Q: What does PET-MAD (a learned potential) give for a Σ5(310) grain boundary in Cu (structure 2)?
A: The boundary energy is 1.28 J/m² and the excess volume is 0.269 Å.

Task: estimate the PET-MAD (a learned potential) result for the Mo Σ11(113) grain boundary.
Answer: boundary energy 1.77 J/m² and excess volume 0.207 Å

Task: estimate the DFT (r2SCAN) result for a Σ7 twist (0001) grain boundary in Ru.
Answer: boundary energy 1.18 J/m², excess volume 0.120 Å and specific resistance 0.615 fΩ m²